Compound, Symmetry, System, measured, Method, Remark, Result
CsCl-type KI, -, -, "KI (Fm-3m): electron mass 0.536 m_e (polaron mass, cyclotron resonance)", DFT (PBEsol), -, CBM effective mass 0.28 m₀
cubic diamond (C), -, at 12 GPa, "C (diamond, Fd-3m) at ambient pressure: highest zone-centre phonon 1332 cm⁻¹ (single crystal, Raman)", DFT (PBE), without LO-TO splitting, highest phonon wavenumber at q = 0 (without LO–TO splitting) 1328 cm^-1
hexagonal TaB2, -, -, -, r2SCAN meta-GGA, -, basal-plane resistivity scaling figure of merit (ρ_0λ) 5.843 10⁻¹⁶ Ω m²; ρλ figure of merit for c-axis transport 5.599 10⁻¹⁶ Ω m²
Al2CuRh, P4/mmm, -, -, DFT (PBEsol), -, density of states within about 0.2 eV of the Fermi energy 0.294 states/eV per atom; average electron speed at the Fermi level 7.133 10⁵ m/s; G_VRH 72.82 GPa; Hill-averaged Young's modulus 190.7 GPa; elastic constant C11 229.0 GPa; elastic constant C12 132.7 GPa
Ga2PAs, R-3m, -, -, DFT (PBEsol), -, lowest zone-centre optic mode frequency (negative when imaginary) 100.5 cm^-1
B3 BeS, -, at 12 GPa, BeS (F-43m) at ambient pressure: band gap 5.5 eV, HSE06@PBE, -, calculated E_gap 3.82 eV
AuCs, Pm-3m, at 1.5 GPa, "AuCs (CsCl type, Pm-3m) at ambient pressure: Debye temperature 72 K (4.2 K, from recoil-free fraction relative to metallic Au, at 1 bar, 197Au Mössbauer spectroscopy)", DFT (PBEsol), -, isotropic Poisson ratio (VRH) 0.315; polycrystalline longitudinal sound velocity 2.072 km s⁻¹; transverse elastic wave velocity in the polycrystal 1.077 km s⁻¹; Debye temperature from elastic constants 111.9 K
3C-SiC, F-43m, -, "formation enthalpy -65.3 kJ/mol (β, cubic, 298 K)", PET-OMat-S (machine-learned potential), -, formation energy from the elements -0.27 eV atom⁻¹